Computed values

Q: What does r2SCAN+rVV10 on rev-vdW-DF2 geometries give for an ordered monolayer of the phosphonic acid C12H27O3P (R-PO(OH)2 → RPO3H* + H*, R = dodecyl, H* on a surface anion) on bare α-Al2O3(0001) (3.41 molecules per nm², 2 per cell) (remark: this kind of calculation missed its lab check; such changes were mostly too negative; protons moved, so the layer isn't quite the equation's product; includes a rearrangement of the surface)?
A: The WF shift vs. uncoated substrate (flat-band vacuum-level step) is -0.55 eV.

Task: estimate the optB88-vdW//r2SCAN+rVV10 result for the reaction Ru(EtCp)2 → C14H17Ru* + H* (by C-H scission; Ru(EtCp)2 = bis(ethylcyclopentadienyl)ruthenium) at a full inhibitor layer of pentanenitrile (bound by BuCN → C5H8N* + ½ H2; 2.5 per nm²) on Ru(0001) (clean surface) (simulation cell cross-section 1.57 nm²) (remark: not checked against measurements).
Answer: reaction energy to the adsorbed products, relative to the separated reactants -0.29 eV

Q: What does a collision-limit estimate on PBE0-D3(BJ) give for the gas-phase reaction HfCp2(OEt)2 → HfCp2(OEt) + OEt (remark: not checked against measurements)?
A: The upper bound on log10(k∞/s⁻¹) at 200 °C is -22.6, the upper bound on log10(k∞/s⁻¹) at 300 °C is -15.0 and the upper bound on log10(k∞/s⁻¹) at 400 °C is -9.7.

Q: What does r2SCAN+rVV10 on rescaled rev-vdW-DF2 geometries give for Br in place of one W atom 3.1 Å below the W(100) surface (remark: the same calculation in rev-vdW-DF2 missed its lab check on pure metals; reference state: run without spin, though it may be magnetic)?
A: The seg. energy (ref. like site at depth 4.6 Å, negative favors this site) is -0.60 eV.

Task: estimate the HSE06-D3(BJ)//r2SCAN+rVV10 result for the ligand transfer F* + SiCl4 → Cl* + SiFCl3, which hands Cl to a top Sn atom (originally bonded to 6 F) on (001) SnF₄ surface (1.65 nm^2 surface supercell) (remark: r2SCAN+rVV10 missed its lab check on barriers).
Answer: reaction barrier with respect to the adsorbed reactant 1.09 eV, TS energy relative to separated reactants 0.76 eV, barrier for the reverse step, starting from the adsorbed products 2.02 eV and overall activation barrier including product desorption (maximum energy increase from any state to a subsequent one) 1.09 eV

Q: What does scalar-relativistic PBE0 give for the C–Tc pair (neutral atoms, isolated) (lowest potential curve found, separated-atom asymptote set to zero) (remark: not checked against measurements)?
A: The interaction energy at a separation of 0.45 Å is 728.6 eV, the interaction energy at a separation of 0.5 Å is 539.3 eV, the interaction energy at a separation of 0.6 Å is 307.7 eV, the interaction energy at a separation of 0.7 Å is 176.7 eV, the interaction energy at a separation of 0.8 Å is 100.0 eV and the interaction energy at a separation of 0.9 Å is 54.15 eV.

Q: What does r2SCAN on r2SCAN+rVV10 geometries give for a substrate-free ZrO₂ film with a thickness of 8 cation layers, cut parallel to the (110) plane of the polar Pca21 crystal (P ∥ c, 1 × (O → 2 F) per face, 37 Å² cell) (remark: not checked against measurements)?
A: The surface energy γ (mean of both faces, relative to the crystal and free HF and H2O at 0 K) is 0.29 J/m², the formation energy relative to bulk monoclinic P21/c and gas-phase HF and H₂O at 0 K is 135.2 meV per cation, the energy of the parent bulk crystal relative to the bulk monoclinic (P21/c) phase is 50.0 meV per cation, the substitution energy per O replaced with 2 F, relative to the clean slab, with HF as reactant and H₂O as by-product (negative if exothermic) is -3.155 eV and the abs(E_vac(top face) − E_vac(bottom face)) is 0.00 eV.

Q: What does PBE0-D3(BJ) give for gaseous AsH2(NMe2)?
A: The total dipole moment is 0.80 D, the HOMO energy level is -6.51 eV, the calculated ε_LUMO − ε_HOMO is 6.18 eV, the zero-point vibrational energy is 256.9 kJ/mol, the S⦵(298 K) is 332 J/(mol K) and the harmonic vibrational frequency of the most intense IR band is 2066 cm-1.

Task: estimate the LAK on r2SCAN geometries result for a Zn atom (bonded to 5 O; 2.84 Å from the defect) at interstitial H (charge -1; as H on metal; nearest metals Ga at 1.6 Å, Zn at 2.5 Å, Zn at 2.8 Å, Ga at 3.1 Å and Ga at 3.2 Å) in amorphous InGaZnO4 (cooled at 270 K/ps) (remark: such values missed their lab check; a learned potential made the glass; usually not the lowest form at this charge).
Answer: QCC C_Q for Zn-67 -24.7 MHz

Q: What does r2SCAN-D4//ωB97X-D3(BJ) give for gaseous Ir(hfac)(C2H4)2 (name: bis(ethylene)(hexafluoroacetylacetonato)iridium) (remark: not checked against measurements)?
A: The vertical ionization energy is 7.79 eV, the adiabatic ionization energy is 7.65 eV, the vertical EA is 1.47 eV, the adiabatic EA is 1.98 eV and the negative-ion vertical detachment energy is 2.18 eV.

Task: estimate the PBEsol result for S on O's site next to a vacancy of O in monoclinic HfO2 (space group P21/c) (in the lowest form on its migration path) (remark: a rival form or path lies close; not checked against measurements).
Answer: V_rel (q = 0) 1.6 Å3

Task: estimate the optB88-vdW on rev-vdW-DF2 geometries result for an ordered monolayer of the thiol C4H10S (R-SH → RS* + ½ H2, R = butyl) on adsorbate-free Cu(111) surface (surface density 5.21 molecules per nm², 2 in each cell) (remark: not checked against measurements; noisy by about 0.05 eV).
Answer: work function of the bare surface 5.08 eV